1. HfNiGe in F-43m: DFT (r2SCAN) C11 275 GPa, C12 98.4 GPa, C44 96.3 GPa
2. orthorhombic Mg3Cr2O8 (magnesium chromium oxide) in C2221, No. 20: r2SCAN+U and HSE06 C44 58.4 GPa, C55 78.8 GPa, C66 63.0 GPa
3. rhombohedral CrV2MoO6 (chromium vanadium molybdenum oxide) in R3, No. 146: r2SCAN+U and HSE06 C15 8.0 GPa
4. spinel AgIn5S8: DFT (r2SCAN) C11 87.6 GPa, C12 65.5 GPa, C44 35.3 GPa
5. orthorhombic B3BrO9Sr5 in C2221, No. 20: DFT (r2SCAN) C44 27.9 GPa, C55 9.1 GPa, C66 29.6 GPa
6. Zn4MnSe4S in Imm2: r2SCAN and PBEsol+U C44 36.7 GPa, C55 37.1 GPa, C66 16.4 GPa
7. CaAl2O4 in P63: DFT (r2SCAN) C11 176 GPa, C12 83.8 GPa, C13 40.2 GPa, C33 116 GPa, C44 43.0 GPa
8. Na4SnO3 in Cc: DFT (r2SCAN) C46 -0.3 GPa
9. monoclinic Cd2Mg2Se3Te in C2, No. 5: r2SCAN+rVV10 and r2SCAN C11 69.1 GPa, C12 43.3 GPa, C13 34.5 GPa, C22 60.0 GPa, C23 43.1 GPa, C33 68.5 GPa
10. hexagonal Y3BeCrS7 (yttrium beryllium chromium sulfide) in P63, No. 173: r2SCAN and HSE06 C11 106 GPa, C12 25.2 GPa, C13 38.1 GPa, C33 124 GPa, C44 45.3 GPa
11. orthorhombic AsIn3Se3 in Pmn21, No. 31: r2SCAN+rVV10 and r2SCAN C44 19.1 GPa, C55 23.5 GPa, C66 5.5 GPa
12. In2TeO6 in P321: DFT (r2SCAN) C11 268 GPa, C12 120 GPa, C13 128 GPa, C33 211 GPa, C44 74.1 GPa, C14 0.8 GPa